## monoclinic zirconium(IV) oxide, La substituting for Zr next to Ga substituting for Zr, charge -1, spin 1/2, about C1 symmetry, nucleus: Zr with 7 O at 2.02 to 2.34 Å, 2.14 Å from the atom with the most spin
hybrid DFT (HSE06) results
remark: this charge is never the stable one
C_Q(⁹¹Zr): -28.2 MHz
EFG asymmetry parameter η: 0.25
Voronoi spin population of the atom: -0.002 electrons
atomic s spin population ρ_s (PAW sphere): -0.001 electrons
d contribution to the site's PAW-sphere spin magnetisation: -0.002 electrons

## ordered Hf₀.₅Zr₀.₅O₂ in Pc, Y substituting for Zr next to F substituting for O, polar orthorhombic phase, Hf and Zr in alternate (001) planes, charge -1, spin 1/2, on the O site with 1 Hf and 2 Zr at a mean 2.11 Å, about C1 symmetry, nucleus: Zr with 7 O at 2.07 to 2.22 Å, 3.33 Å from the atom with the most spin
DD-PBE0 on HSE06 geometries results
remark: not checked against measurements; this charge is never the stable one; the sign means little, as η is near 1
C_Q(⁹¹Zr): 11.8 MHz